Simulation summary

Compound	Symmetry	System	Functional	Surface energy γ [J/m²]
(100)-oriented monoclinic PdIn surface	#12	film 17.7 angstroms in thickness	DFT (r2SCAN)	1.42